La-substituted polar orthorhombic ZrO$_2$ with La on 6.25% of cation sites and 1.56% of the O sites vacant to compensate it ((111) film at +1% biaxial strain, one quasi-random Zr30La2O63 cell, uniform polarization reversal through the tetragonal structure) was studied in LDA (remark: not checked against measurements; the tetragonal structure is distorted), where its ferroelectric switching energy barrier equals 37.0 meV per formula unit, its relative energy of the reversed state (initial state = 0, dopants not redistributed) equals 33.2 meV per formula unit and its spontaneous polarisation along c, taken as half the switched charge equals 45.2 μC cm⁻². COOH on Rh(111) in the presence of preadsorbed Cp (1.9 × 10¹⁴ cm⁻²) (1.57 nm² cell) was studied in rev-vdW-DF2, where its nearest-neighbour O_ads–Rh_surf distance equals 2.21 Å, its nearest-neighbour C_ads–Rh_surf distance equals 1.96 Å, its maximum O-C bond length within the adsorbate equals 1.35 Å and its oxygen–hydrogen bond length in the adsorbate equals 0.98 Å. Within r2SCAN, Mo on Pb's site in PbZrO3 [Pbam] (on the 4h site with 8 O neighbours at a mean 2.73 Å) (remark: this charge state isn't settled) is found to have a closest molybdenum–oxygen distance, charge state +1 of 2.08 Å, an off-center displacement of Mo (charge state +1) of 0.76 Å, a closest molybdenum–oxygen distance, charge state 0 of 2.08 Å, an off-center displacement of Mo (charge state 0) of 1.19 Å, a closest molybdenum–oxygen distance, charge state -1 of 2.08 Å and an off-center displacement of Mo (charge state -1) of 1.25 Å. 2H-phase MoSe$_2$ (P63/mmc) with 2.08% Ge-for-Se substitution (dopant concentration 6.7×10²⁰ cm⁻³) (bulk layered crystal, periodic array of neutral dopants, at the undoped r2SCAN+rVV10 lattice, no spin-orbit coupling) was studied in r²SCAN on r²SCAN+rVV10 geometries (remark: not checked against measurements; the valence band edge is ill-defined), where its calculated average in-gap impurity band energy relative to the VBM equals 0.44 eV, its calculated lower edge of the in-gap impurity band relative to the VBM equals 0.38 eV, its calculated upper edge of the dopant-induced band in the gap with respect to the valence-band maximum equals 0.56 eV, its filling factor of the impurity band within the energy gap equals 0.0 %, its dopant (Ge) contribution to the in-gap defect band equals 27 % and its weight on the first coordination shell of Ge of the impurity band (IB) within the bandgap equals 26 %.